Br$_6$CsGeSb [P312]; DD-PBE0; computed smallest direct gap: 4.274 eV
HfSnPtSe6 [P3m1]; GW (G0W0@r2SCAN); computed smallest direct gap: 1.739 eV
GeInS$_3$ [P$\bar{3}$1m]; Hartree-Fock; computed smallest direct gap: 8.938 eV
LaScAl2O6 [P-3m1]; HSE06; computed smallest direct gap: 5.462 eV; median energy of the optical transitions: 10.63 eV